Calculated properties

We ran rev-vdW-DF2 on AgBaS2ScSe (Cmcm) and found that its V/N is 24.0 Å³/atom.